DFT results

Within DFT-LDA, wurtzite Al0.67Sc0.33N with 16.7% Y on the cation sublattice (film orientation (0001), 0% biaxial strain, Al24Sc16Y8N48 simulation cell, one quasi-random structure) (remark: not checked against measurements) is found to have a lattice constant a of 3.392 Å and a lattice constant c of 4.883 Å.
Within r²SCAN+rVV10//rev-vdW-DF2, CH3NC(CH2)NCH3* → CH3NCNCH3* + CH2* on Si-terminated CoSi2(111) (remark: the same calculation in rev-vdW-DF2 missed its lab check; no saddle, as the path falls straight to the products) is found to have an energy of the proposed path's top above the adsorbed reactant of 1.15 eV.
hcp Ru (20-21)[1-210] symmetric tilt grain boundary containing Ti (one Ru atom replaced by solute per 0.72 nm² of GB, 1.3 Å from the boundary plane) was studied in r²SCAN (remark: this method missed its lab check), where its segregation energy from a substitutional site in bulk Ru (negative if bound) equals -0.16 eV.
Within ωB97M-V/SMD//B3LYP-D4, the first intermediate in the aqueous cleavage of the Si-O bond of SiF3-OAs(OH)2 (a cluster model of arsenic-doped oxide) by H3PO4 (3 further explicit waters, etchant at 1 mol/L, associative path; at this point: adduct) is found to have a Si-O Wiberg bond order (bond to the leaving group) of 0.71, an intrinsic atomic orbital charge on the central Si of 2.00 e and an intrinsic atomic orbital charge on the leaving O of -0.96 e.
Within PBEsol on HSE06 geometries, a vacancy–magnesium defect pair (VO–MgSi) in α-quartz silicon dioxide (charge +1, spin 1/2, about C1 symmetry, nucleus: O with 2 Si at 1.60 to 1.63 Å, 2.51 Å from the atom with the most spin) (remark: HSE06, which gave the structure, may spread the hole too far) is found to have an isotropic ¹⁷O hyperfine coupling a of -0.85 MHz, an axial ¹⁷O hyperfine coupling b (A∥ = a + 2b) of -11.7 MHz, a quadrupole coupling eQVzz/h of ¹⁷O of -4.82 MHz and a net spin on the atom (in its Voronoi cell) of 0.070 electrons.
Within r²SCAN+rVV10//rev-vdW-DF2, N(CH3)2_ads + NH3_ads → HN(CH3)2_ads + NH2_ads over Mo(111) (remark: the same calculation in rev-vdW-DF2 missed its lab check) is found to have an activation barrier from the separately adsorbed reactants of 0.83 eV.
Within rev-vdW-DF2, C2H4 on Ir(111) with 3.9 preadsorbed I atoms per nm² (slab area 1.03 × 10⁻¹⁴ cm² per cell) (remark: this method missed its lab check on clean surfaces) is found to have an adsorption energy (negative if bound) of -1.21 eV and a change in adsorption energy from the clean surface (positive if weaker) of 0.18 eV.
Within PBEsol ΔSCF on HSE06 geometries, an In atom (bonded to 5 O at 2.06 to 2.20 Å; 2.6 Å from the defect's centre; 3.2 Å into the amorphous In3GaZn2O8 from the interface) at N on O's site with added H (charge +3; spin moment 1 μB; 1.8 Å into the amorphous In3GaZn2O8 from the interface) in a stack of bilayer of a-HfO2 on top of a-In3GaZn2O8 (remark: atoms' shifts narrowly missed their lab check; one small model of the interface; the mean of any spin-split line; includes a wider rearrangement of the stack; atoms move off their sites; a lower structure may be missing) is found to have a core-level In 3d binding-energy shift (relative to the mean line inside the amorphous In3GaZn2O8 without the defect) of 0.46 eV.
Within PBEsol ΔSCF on r²SCAN+rVV10 geometries, an N atom (bonded to N and O) of intact adsorbed N2O on hydroxylated monoclinic HfO2(-111), with 2.3 terminal OH and 2.3 bridging OH per nm² (coverage 0.76 per nm²) (remark: not checked against measurements; less sure, as electrons probably drifted into a level that the hole pulls down) is found to have a core-level N 1s binding-energy shift (relative to N bonded to N and O in gaseous N2O) of -1.94 eV.
Within LC-ωPBE-D3(BJ)/SMD//B3LYP-D4 with no outer waters, the aqueous equilibrium [YF4(H2O)3]⁻ + F⁻ ⇌ [YF5(H2O)]²⁻ + 2 H2O (remark: the same calculation in ωB97M-V/SMD missed its lab check; the method's mean absolute error on like measurements is 8.8 log units) is found to have a log10 of the binding constant at 25 °C of 13.4.
the gas-phase dissociation SnMe(NH2)2 → SnMe(NH2) + NH2 was studied in ωB97M-V//ωB97X-D3(BJ) (remark: not checked against measurements), where its bond dissociation energy at 0 K equals 1.60 eV.
Within ωB97M-V//ωB97X-D3(BJ), formation of a rearranged SnI2⁺ ion via e⁻ + SnBrI2 → SnI2⁺ + Br + 2e⁻ in the gas phase (remark: not checked against measurements) is found to have a thermochemical threshold energy at 0 K of 10.29 eV.
A C atom (bonded to 2 H, C and Al; one of 2 alike) of intact adsorbed AlEt3 on bare Cu(111) (coverage 1.14 per nm²) was studied in r²SCAN ΔSCF on r²SCAN+rVV10 geometries (remark: its lab check passed, but had no case like this), where its core-level C 1s binding energy (from the Fermi level, calibrated to one measured line) equals 283.02 eV.
an intermediate of the gas-phase ligand exchange ScCp3 + Al(CH3)3 → Sc(CH3)Cp2 + Al(CH3)2Cp (singlet state, old and new bonds both present) was studied in ωB97M-V//ωB97X-D3(BJ) (remark: not checked against measurements), where its enthalpy at 298 K relative to the separated reactants equals -42.1 kJ/mol.
the aqueous conversion of [Zn(H3SiO4)2(H2O)3] (trigonal bipyramidal, singlet, ligand bound by 2 O, protonated at O ×6) to [Zn(H3SiO4)2(H2O)2] (tetrahedral, singlet, ligand bound by 2 O, protonated at O ×6) (balanced by liquid water; ligand, in any protonation state: silicate) was studied in r²SCAN-D4/SMD//B3LYP-D4 with no outer waters (remark: not checked against measurements), where its standard Gibbs energy change at 25 °C equals 5.6 kJ/mol.
A full inhibitor layer of (dimethylamino)trimethylsilane (bound by SiMe3(NMe2) + H* → SiC3H9* + C2H7N) on OH-terminated a-MoO3 (4.1 OH/nm²) as a model for molybdenum native oxide (surface cell area 1.46 nm², 2.7 molecules nm⁻²) was studied in optB88-vdW//r²SCAN+rVV10 (remark: r2SCAN+rVV10 missed its lab check on layers' densities and losses; one patch of a glass that a learned potential made), where its mean reaction energy per molecule equals -1.03 eV and its reaction energy of putting back the most weakly held molecule equals -0.93 eV.
Within GGA-PBEsol, TiO2 (anatase, 8 f.u.) with La on 2 of the Ti sites and 2 H in interstitial positions (most stable ordering identified (P-1), optimized at zero stress, undistorted anatase axes labeled so that a ≤ b, single-domain state at 0 K and fixed strain) (remark: the same calculation in r2SCAN+rVV10 missed its lab check; the anatase cell is partly reconstructed) is found to have a lowest principal static permittivity of 16.7, a middle principal static permittivity of 25.4 and a highest principal static permittivity of 28.7.
Within PBE0-D3(BJ)//ωB97X-D3(BJ), the gas-phase ion-pair formation e⁻ + AlMe(Me-amd) → AlMe⁺ + Me-amd⁻ + e⁻ (Me-amd: N,N'-dimethylacetamidinato) (remark: not checked against measurements) is found to have a thermochemical threshold energy at 0 K of 9.50 eV.
An O atom (bonded to 4 Zn; 2.77 Å from the defect) at interstitial H (charge -1; as a hydroxyl; nearest metals Zn at 2.4 Å, Zn at 2.5 Å, Zn at 2.5 Å, Zn at 2.6 Å and Zn at 2.7 Å) in a-In-Zn-O (cation ratio In:Zn = 1:5) was studied in LAK on r²SCAN geometries (remark: such values missed their lab check; a learned potential made the glass; metals trap two of the electrons, and in HSE06 such forms are almost never as stable as charge +1; includes a lasting rearrangement of the glass), where its quadrupole coupling C_Q of ¹⁷O equals 1.81 MHz.
Within r²SCAN+rVV10, the band of the antisymmetric deformation of SiH3 bonded to Ge (mixed with the antisymmetric deformation of SiH3 bonded to Si; 2 modes per cell) at the reacting site after the step Si2H6(g) → SiH3* + SiH3* (at neighbouring atoms of two dimers in one row (bare Si and bare Ge)) on Si(001)-(2×1) slab with the remaining surface sites passivated by hydrogen (computational cell 2.4 nm² in area) (remark: the product may have lower forms) is found to have a harmonic wavenumber (intensity-weighted mean) of 933 cm-1 and a harmonic wavenumber with D in place of H of 668 cm-1.
Within r²SCAN, Mg-doped InP (F-43m, 6.1×10²⁰ cm⁻³, 3.12% of In sites substituted) (neutral dopants in a periodic supercell, lattice constants fixed at the undoped r2SCAN+rVV10 values, without SOC) (remark: not checked against measurements) is found to have a shift of the valence band edge on doping (aligned at the host's cores) of 0.032 eV, a spectral weight kept by the valence band edge of 99 %, a share of the valence band edge on Mg of 0.3 %, a shift of the conduction band edge on doping (aligned at the host's cores) of 0.082 eV, a spectral weight kept by the conduction band edge of 97 % and a share of the conduction band edge on Mg of 0.2 %.
Substitutional tungsten on the gallium site (WGa) in wurtzite gallium(III) nitride (in the q = +3 charge state) was studied in r²SCAN (remark: such values missed their lab check, which had only other elements), where its initial-state Ga 2p binding-energy shift from the perfect crystal (mean over 12 atoms 3.3 Å from the defect's centre) equals 1.40 eV.
Within PBE0-D3(BJ)//ωB97X-D3(BJ), the gas-phase protolysis Pt(CH3)2(cod) + CH3OH → Pt(CH3O)(CH3)(cod) + CH4 (cod: 1,5-cyclooctadiene) (remark: the same calculation in ωB97M-V missed its lab check on transition metals' reaction enthalpies) is found to have a reaction enthalpy at 298 K of -26.9 kJ/mol.
Within ωB97X-D3(BJ), gaseous SiCl3(OiPr)⁻ (doublet, anion of: trichloro(isopropoxy)silane) is found to have a zero-point energy of 2.814 eV.